Na3Cr2PuS6 [C2/m] by DFT-r2SCAN → magnitude of the Cr spin magnetic moment with spin-orbit coupling 2.89 Bohr magnetons, magnitude of the Pu spin magnetic moment with spin-orbit coupling 4.46 Bohr magnetons, total m$_s$ (with SOC) 10.85 μB per formula unit